DFT results

post-perovskite calcium iridate
functional: GGA-PBEsol
longest distance from O to its first shell of neighbours: 2.034 Å

GeSi2O6 [C2], +1.5% [010] uniaxial strain
functional: GGA-PBE
longest distance from O to its first shell of neighbours: 1.755 Å
mean transverse strain: -0.202 %

monoclinic hafnia, +2% axial strain along [010] at fixed cross-section
functional: GGA-PBE
remark: doubtful
longest distance from O to its first shell of neighbours: 2.305 Å

LiTiWO5 [Amm2], +0.75% uniaxial strain along [001]
functional: GGA-PBEsol
longest distance from O to its first shell of neighbours: 2.124 Å
mean transverse strain: -0.198 %